Calculations on O at the (11-21)[1-100] symmetric tilt grain boundary in hcp Ru (substituting on the most open Ru site, one solute atom per 0.84 nm²) with r2SCAN (remark: this method missed its lab check; the solute relaxes over 1 Å off that site) yield an energy change on moving the solute from an interstitial site in bulk Ru to the segregation site of -0.58 eV.